## Mg3Zn3S5Se (P3m1)
PET-MAD-S 1.6 (machine-learned potential) results
remark: without LO-TO splitting
top optical phonon: 412 cm⁻¹